When unstrained ZnTiO3 (R-3) is measured, the band gap is 3.1 eV. LN-type ZnTiO3 ([0001] axis strained by +3.6%, remaining dimensions unchanged) was studied in HSE06, where its calculated energy band gap equals 4.64 eV.

Within r2SCAN, monoclinic Mn2TiS4 [No. 8] (under biaxial strain of +0.8% in the (001) plane) is found to have a lattice constant a of 13.28 Å, a b-axis lattice constant of 3.567 Å, a c lattice constant of 6.259 Å, a crystal density of 3.611 g/cm3, a mean NN distance of 2.452 Å and a minimum first-shell coordination distance d_min of S of 2.408 Å.

orthorhombic ZrGe [No. 62] (at 4 GPa) was studied in MACE-MPA-0 (machine-learned potential), where its volume per atom equals 18.4 Å³/atom.

Sn3Se4 [P21/c] was studied in LDA (remark: doubtful: it includes the strain energy of another functional's geometry), where its formation energy per atom equals -0.30 eV atom⁻¹.

tetragonal Sn2TiO4 [No. 135] (under biaxial strain of +4.5% in the (001) plane) was studied in r2SCAN, where its out-of-plane strain normal to (001) equals -1.391 %.

Within WC, orthorhombic YPtMn [No. 51] (lattice parameters set to YNiMn values) is found to have a N(E) within ~0.2 eV of EF of 0.717 states/eV per atom.

hexagonal LaCuGe [No. 187] (under biaxial strain of +0.75% in the (0001) plane) was studied in PBEsol, where its N(E) within ~0.2 eV of EF equals 0.629 states/eV per atom, its average band velocity magnitude at EF equals 2.813 10⁵ m/s, its elastic strain energy equals 1.188 meV atom⁻¹ and its average in-plane stress (tensile positive) equals 1.371 GPa.

Within r2SCAN, Mg5Ag6Pb [Immm] is found to have a formation energy per atom of -0.14 eV atom⁻¹.

trigonal PbBi2O6 [No. 162] was studied in WC (remark: doubtful: the gap is so narrow that the bands may be inverted), where its hole eff. mass (directional harmonic avg.) equals 0.607 m₀.

BeMg3SeTe3 [Amm2] was studied in PBEsol, where its crystal density equals 3.950 g/cm3, its mean NN distance equals 2.512 Å, its lattice constant a equals 4.277 Å, its b-axis lattice constant equals 8.658 Å, its c lattice constant equals 12.35 Å and its average distance from the Mg site to its 4 nearest neighbors equals 2.705 Å.

Within SCAN, cubic BaFeO3 [Pm-3m] (-2.4% uniaxial strain along [111]) is found to have a N(E) within ~0.2 eV of EF of 0.141 states/eV per atom, a spin polarization near the Fermi level of 53.07 % and a maximum site-projected spin moment of 3.431 μ_B.

hexagonal CdWN2 [No. 194] (lattice parameters set to ZnWN2 values) was studied in PBEsol, where its K0 equals 460 GPa.